{"formula": "clean (001) face of HfO2 in the monoclinic phase", "case": "surface Hf atom (bonded to 6 O; 0.8 Å below the adsorbate-free surface's top heavy atom) beside intact adsorbed acetic acid, adsorbed at a surface density of 0.95 × 10¹⁴ per cm²", "xc": "r2SCAN+rVV10", "remark": "the surface is metastable, as it has a lower form; at best metastable, as a reacted form is lower; a bond of the surface opens", "d_min(Hf–O) [Å]": 2.03, "maximum Hf–O bond length [Å]": 2.21}